Simulation summary

Crystal  Space group  Case  Functional  Remark  Result
CsSiS3  P-1  -  r²SCAN+D3(BJ)  -  hole conductivity effective mass (directional harmonic mean) 1.542 m_0
orthorhombic In<sub>3</sub>Zn<sub>3</sub>Pt<sub>2</sub>PdZr<sub>3</sub>  Imm2  5 GPa  GGA-PBEsol  without LO-TO splitting  top zone-centre optical mode 220 1/cm
cubic ZnCo<sub>2</sub>Nb  Fm-3m  +1.2% equibiaxial strain in (001)  DFT-LDA  -  magnetic moment per atom 0.0 Bohr magnetons per atom
half-Heusler IrTiSb  -  2 GPa  HSE  -  volume 19 Å^3/atom
cubic AlAgCs<sub>2</sub>Cl<sub>6</sub>  Fm-3m  -  r²SCAN  -  volume 27 Å^3/atom
orthorhombic CrZr<sub>5</sub>  Cmmm  -  GGA-PBEsol  doubtful: it relaxed to a cell whose proportions differ from the given one's by over 8%  formation enthalpy 0.1 eV/atom
orthorhombic AlMoB<sub>4</sub>  Immm  -  PET-OMat-S (machine-learned potential)  without LO-TO splitting  top zone-centre optical mode 997 1/cm
hexagonal GaSc<sub>3</sub>C  P6<sub>3</sub>/mmc  in the unit cell of Sc<sub>3</sub>GaO  r²SCAN  -  ⟨d<sub>NN</sub>⟩ 2.358 Å; mean C-site bond distance (CN = 6) 2.182 Å
hexagonal MgCN<sub>2</sub>  P6<sub>3</sub>/mmc  -  GGA-PBEsol  -  volume 11 Å^3/atom
orthorhombic NbTl<sub>3</sub>O<sub>4</sub>  Imm2  -  r²SCAN  without LO-TO splitting  top zone-centre optical mode 825 1/cm
monoclinic NbMnSc<sub>2</sub>O<sub>7</sub>  Cm  -  HSE  doubtful  hole conductivity effective mass (directional harmonic mean) 3.792 m_0
tetragonal ZnCuPt<sub>2</sub>  P4/mmm  -  HISS  -  Debye temperature Θ<sub>D</sub> from the average sound velocity 293.7 K
rhombohedral Pb<sub>3</sub>Sn<sub>2</sub>Se<sub>2</sub>Te<sub>3</sub>  R3m  under uniaxial strain of -2.4% in the [1-100] direction  r²SCAN  -  lowest optical-branch frequency at the BZ center (negative for an imaginary mode) -32.31 1/cm
tetragonal VZrTi<sub>2</sub>Ge<sub>2</sub>  P-4m2  -  r²SCAN  -  density of electronic states g(E) within roughly 0.4 eV on either side of the Fermi level 0.804 states/eV per atom; ω<sub>max</sub>(Γ) of the simulation cell 330.1 1/cm; ΔH<sub>mix</sub> relative to TiVGe (P4/nmm) and TiZrGe (P4/nmm) 39.43 meV/atom
cubic TiHf<sub>3</sub>CN<sub>3</sub>  Pm-3m  -  GGA-PBEsol  -  volume 11 Å^3/atom
Y3InO6  R3  -  GGA-PBEsol  -  ε(0) 15